At the PBEsol ΔSCF on r²SCAN+rVV10 geometries level, a C atom (bonded to H and 2 C; one of 7 alike) of intact adsorbed MgCp2 on hydroxylated α-Al$_2$O$_3$(0001) surface with 15.3 bridging OH groups per nm² (coverage 0.73 per nm²) (remark: its lab check passed, but had no case like this; partly dissociated, with a bond stretched by over 18%) shows an E$_B$(C 1s) (adsorbate-free surface E$_{vac}$ = 0, calibrated to one experimental line) of 287.08 eV.

At the r²SCAN ΔSCF on r²SCAN+rVV10 geometries level, a C atom (in C5H5; bonded to H and 2 C, and to Si of the surface; one of 2 alike) of the adsorbed product of the step MgCp2 → Mg(C5H5)* + C5H5* on clean Si(100)-p(2×2) with buckled dimers (coverage 0.85 per nm²) (remark: its lab check passed, but had no case like this; the product may have lower forms; less sure, as electrons probably drifted into a level that the hole pulls down) shows an E$_B$(C 1s) (adsorbate-free surface E$_{vac}$ = 0, calibrated to one experimental line) of 290.02 eV.

At the RPBE ΔSCF on r²SCAN+rVV10 geometries level, a C atom (in C5H4; bonded to H and 2 C, and to Ir of the surface; C-C 1.48 to 1.49 Å, C-surface Ir 2.08 Å; one of 2 alike) of the adsorbed product of the step C5H5* → C5H4* + H* (earlier: Cp is adsorbed alone) on adsorbate-free Ir(111) (coverage 0.98 per nm²) (remark: its lab check passed, but had no case like this; the product may have lower forms) shows a C 1s binding energy (referenced to the Fermi level, calibrated to one measured line) of 283.89 eV.

According to RPBE ΔSCF on r²SCAN+rVV10 geometries, a C atom (in CF; bonded to F, and to 4 W of the surface) of reacted CF3 (split into CF (on W) and 2 × F (on W)) on adsorbate-free W(110) (coverage 0.88 per nm²) (remark: its lab check passed, but had no case like this; other products may be lower) has a C 1s binding energy (referenced to the Fermi level, calibrated to one measured line) of 284.59 eV.

According to r²SCAN ΔSCF on r²SCAN+rVV10 geometries, a C atom (bonded to H, 2 C and Ru, and to Hf of the surface) of intact adsorbed Ru(EtCp)2 on a-HfO$_2$ with F coverage of 6.7 nm⁻² (coverage 0.84 per nm²) (remark: its lab check passed, but had no case like this; one small patch, and a learned potential made the glass; the surface is metastable, as it has a lower form) has an E$_B$(C 1s) (adsorbate-free surface E$_{vac}$ = 0, calibrated to one experimental line) of 290.15 eV.

According to HSE06 ΔSCF on r²SCAN+rVV10 geometries, a C atom (bonded to 3 H and N; one of 2 alike) of intact adsorbed HNMe2 on amorphous Si$_3$N$_4$ surface with F and NH densities of 4.3 and 4.3 nm⁻², respectively (coverage 0.86 per nm²) (remark: its lab check passed, but had no case like this; one small patch, and a learned potential made the glass; the surface is metastable, as it has a lower form) has an E$_B$(C 1s) (adsorbate-free surface E$_{vac}$ = 0, calibrated to one experimental line) of 291.56 eV.

According to PBEsol ΔSCF on r²SCAN+rVV10 geometries, a C atom (bonded to 2 O, and to N of the surface) of intact adsorbed CO2 on GaN(10$\bar{1}$0) (clean surface) (coverage 1.01 per nm²) (remark: its lab check passed, but had no case like this; less sure, as electrons probably drifted into a level that the hole pulls down) has an E$_B$(C 1s) (adsorbate-free surface E$_{vac}$ = 0, calibrated to one experimental line) of 293.58 eV.

According to HSE06 ΔSCF on r²SCAN+rVV10 geometries, a C atom (in C9H24N3Zr; bonded to 3 H and N; one of 3 alike) of the adsorbed product of the step O-H* + Zr(NEtMe)4 → O-Zr(NEtMe)3* + HNEtMe on hydroxylated hexagonal La$_2$O$_3$(0001) with a surface OH concentration of 10.0 × 10¹⁴ cm⁻² (coverage 0.83 per nm²) (remark: its lab check passed, but had no case like this; one of several forms of this termination; the surface is metastable, as it has a lower form; the product may have lower forms; a little less sure, as it converged slowly) has an E$_B$(C 1s) (adsorbate-free surface E$_{vac}$ = 0, calibrated to one experimental line) of 289.35 eV.

At the r²SCAN ΔSCF on r²SCAN+rVV10 geometries level, a C atom (in C14H18Ru; bonded to 2 H and 2 C; one of 2 alike) of reacted Ru(EtCp)2 (rearranged) on adsorbate-free Ru(0001) (coverage 0.99 per nm²) (remark: its lab check passed, but had no case like this; other products may be lower; the hole is probably overscreened in this small cell; a charge-transfer final state, so the main line may lie higher) shows a C 1s binding energy (referenced to the Fermi level, calibrated to one measured line) of 285.59 eV.

According to RPBE ΔSCF on r²SCAN+rVV10 geometries, a C atom (in C8H10O2Ru; bonded to O and Ru, and to Pt of the surface; one of 2 alike) of the adsorbed product of the step Ru(dmbd)(CO)3 → Ru(dmbd)(CO)2* + CO* (dmbd = 2,3-dimethylbutadiene) on Pt(111) surface with a 1/4 ML (2×2) oxygen overlayer in fcc hollow sites (coverage 0.94 per nm²) (remark: its lab check passed, but had no case like this; the program warned about the relaxation's electronic state; the product may have lower forms) has a C 1s binding energy (referenced to the Fermi level, calibrated to one measured line) of 285.53 eV.

At the r²SCAN ΔSCF on r²SCAN+rVV10 geometries level, a C atom (bonded to H, 2 C and Ir; one of 5 alike) of intact adsorbed (1,3-cyclohexadiene)(methylcyclopentadienyl)iridium on bare Cu(111) (coverage 0.67 per nm²) (remark: its lab check passed, but had no case like this; partly dissociated, with a bond stretched by over 18%) shows a C 1s binding energy (referenced to the Fermi level, calibrated to one measured line) of 284.11 eV.

According to r²SCAN ΔSCF on r²SCAN+rVV10 geometries, a C atom (bonded to 3 C, and to Ru of the surface) of intact adsorbed (2,4-dimethylpentadienyl)(ethylcyclopentadienyl)ruthenium on bare RuAl(110) (coverage 1.00 per nm²) (remark: its lab check passed, but had no case like this; partly dissociated, with a bond stretched by over 18%) has a C 1s binding energy (referenced to the Fermi level, calibrated to one measured line) of 284.68 eV.